{"formula": "free-standing single-layer graphene", "case": "one impact of a neutral 50 eV Ar atom, θi = 55° from the normal, impact parameters b1 = 1.92 Å and b2 = 1.27 Å (both top-layer C), Ts = 0 K", "xc": "r2SCAN molecular dynamics", "remark": "not checked against measurements; one trajectory, not a mean", "kinetic energy of the reflected Ar [eV]": 24.50, "share of its energy that the reflected Ar keeps [%]": 49.0, "exit angle of the reflected Ar (from the normal) [degrees]": 57, "scattering angle of the reflected Ar (from its incident direction) [degrees]": 68}
{"formula": "fluorinated monoclinic HfO2(-111), with 18.3 F per nm², after adding 3.1 HF per nm²", "case": "one impact of a neutral 25 eV Ar atom, incident along the surface normal, on a trajectory passing 1.60 Å from the F atom 2.5 Å below the top and 0.76 Å from the F atom 3.6 Å below the top, substrate at 0 K", "xc": "r2SCAN molecular dynamics", "remark": "not checked against measurements; the total energy wasn't well conserved; one trajectory, not a mean", "kinetic energy of the reflected Ar [eV]": 2.07, "share of its energy that the reflected Ar keeps [%]": 8.3}